Within DD-PBE0 on HSE06 geometries, a fluorine substitutional on carbon neighboring a vanadium substitutional on silicon in 4H-silicon carbide (4H polytype, charge -1, spin 3/2, on the hexagonal site of Si and the quasi-cubic site of C, about Cs symmetry, nucleus: C with 3 Si at 1.84 Å and 1 V at 2.04 Å, 2.04 Å from the atom with the most spin) is found to have an isotropic ¹³C hyperfine coupling constant of -9.41 MHz, a dipolar part of the ¹³C hyperfine interaction, (A∥ − A_iso)/2 of -0.45 MHz and an atomic spin population (Voronoi partitioning) of 0.002 electrons.